Calculated properties

Compound  Symmetry  System  Method  Remark  Magnetization M [Bohr magnetons per atom]
tantalum manganese boride (TaMn2B4)  Immm, #71  (010)-oriented surface, slab thickness = 6.2 Å  GGA-PBEsol  -  0.5
intermetallic Pu2ZnPd3  R-3m, #166  -  r2SCAN meta-GGA  -  1.9
MgPrGa  P-62m  (10-10) surface, 6.4 Å film  GGA-PBEsol  doubtful  0.8
La2FeSnO6  R-3  (11-20) surface, 8.7 Å film  HSEsol  not the ground state  0.5
intermetallic Sc2MnRh3(100) surface  Cmmm, #65  slab thickness = 4.4 Å  DFT-LDA  -  0.7
intermetallic Co3PtPd(11-20) surface  R3m, #160  slab thickness = 6.6 Å  GGA-PBEsol  -  1.3
lanthanum manganese indium sulfide (La3MnInS7)  P63, #173  -  GGA-PBEsol  not the ground state  0.4
titanium tantalum oxide (TiTaO4)  P21/c, #14  -  r2SCAN+rVV10  -  0.2
intermetallic TaRuCo2(100) surface  I4/mmm, #139  slab thickness = 3.7 Å  DFT-LDA  -  0.1
barium hafnium manganese oxide (Ba3Hf2MnO9)  P-3m1, #164  -  PBEsol+SOC  -  0.2
copper nickel oxide (CuNiO2)  C2/m, #12  (100)-oriented surface, slab thickness = 12.1 Å  r2SCAN+rVV10  doubtful  0.2
intermetallic VAu5  P2/m, #10  -  optPBE-vdW  -  0.5